The etch step (*Ge)2(*GeI)GeI + H2O(g) → (*Ge)2GeI(OH) + *GeHI (H2O breaking the Ge-Ge dimer bond) on Ge(100)-(2×1) slab fully I-capped at the dimers, one I per dimer atom (in-plane supercell area: 1.28 nm2) was studied in r²SCAN+rVV10, where its Ge-O distance at the transition state (a bond that the reaction forms) equals 1.88 Å, its Ge-H distance at the transition state (a bond that the reaction forms) equals 1.70 Å, its O-H distance at the transition state (a bond that the reaction breaks) equals 1.25 Å, its Ge-Ge distance at the transition state (a bond that the reaction breaks) equals 3.63 Å and its lower bound on the transition state's imaginary frequency equals 779 cm-1.